DFT results

ordered PbSi0.25Ge0.75 (space group P3m1, No. 156); PET-OMAD-S (machine-learned potential); shear modulus (VRH average) 16.69 GPa; VRH-averaged elastic modulus E 44.13 GPa; elastic stiffness constant C11 65.55 GPa; elastic stiffness constant C12 32.58 GPa; elastic stiffness constant C13 24.72 GPa; elastic stiffness constant C33 76.82 GPa
AlBN2 (space group Cm), +1% biaxial strain in the (010) plane; DFT-HSE06; theoretical band-gap energy 3.50 eV
Pb4ZnCuO6 (space group C2/m, No. 12), at the lattice parameters of Ba4ZnCuO6; DFT-HSE06; magnetic moment per atom 0.08 Bohr magnetons per atom
Sr2Mg3O5 (space group Immm, No. 71), +1.6% axial strain along [001] at fixed cross-section; DFT-HSE06; theoretical min. direct gap 3.307 eV; strain-induced change in total energy 2.352 meV atom⁻¹; stress along the uniaxial loading direction (positive for tension) 3.570 GPa